At the r2SCAN meta-GGA level, In2O5Zn2 [R3m, no. 160] shows a basal-plane hole effective mass of 2.3 m₀ and a c-axis hole mass m_h,c of 17 m₀.
At the r2SCAN meta-GGA level, MnS4Y2 [Cmc21, no. 36] shows a c-axis hole mass m_h,c of 2.3 m₀, a m_h* along b of 5.0 m₀ and a hole effective mass along [100] of 7.6 m₀.
At the r2SCAN meta-GGA level, CsP2IO8 [C2/m] shows a m_h* along b of 1.4 m₀, a hole eff. mass (5° from a) of 3.1 m₀ and a hole eff. mass (5° from ab-plane normal) of 13 m₀.
According to r²SCAN+rVV10, C7H12N4O3S [P21, no. 4] has a m_h* along b of 6.9 m₀, a hole eff. mass (3° from a) of 8.7 m₀ and a hole eff. mass (3° from ab-plane normal) of 25 m₀.
At the r²SCAN+rVV10 level, CuFrPuS3 [Cmcm, no. 63] shows a c-axis hole mass m_h,c of 0.97 m₀, a hole effective mass along [100] of 5.4 m₀ and a m_h* along b of 28 m₀.
At the r²SCAN+rVV10 level, Ba2BiInTe5 [Cmc21, no. 36] shows a c-axis hole mass m_h,c of 0.42 m₀, a hole effective mass along [100] of 0.47 m₀ and a m_h* along b of 22 m₀.
According to r2SCAN meta-GGA, lithium copper pyrophosphate [C2/c, no. 15] has a hole mass 20° off the c-axis of 11 m₀, a hole effective mass at 20° from the normal to the bc plane of 19 m₀ and a m_h* along b of 21 m₀.
According to r²SCAN+rVV10, BeF6Sn2 [C2/c, no. 15] has a hole eff. mass (14° from ab-plane normal) of 1.8 m₀, a m_h* along b of 7.6 m₀ and a hole eff. mass (14° from a) of 17 m₀.
At the r2SCAN meta-GGA level, Au2Ca6ClN3 [P-3m1, no. 164] shows a basal-plane hole effective mass of 4.8 m₀.
According to r²SCAN+rVV10, NpRb2S4Tl [P2/m, no. 10] has a hole eff. mass (7° from a) of 0.69 m₀, a m_h* along b of 1.5 m₀ and a hole eff. mass (7° from ab-plane normal) of 4.1 m₀.
According to r²SCAN+rVV10, Au3NbSe2Te2 [Cmm2, no. 35] has a hole effective mass along [100] of 0.26 m₀, a c-axis hole mass m_h,c of 0.44 m₀ and a m_h* along b of 0.66 m₀.
According to r²SCAN+rVV10, Cl6NaSrTl [P-31c, no. 163] has a basal-plane hole effective mass of 14 m₀ and a c-axis hole mass m_h,c of 1.7 m₀.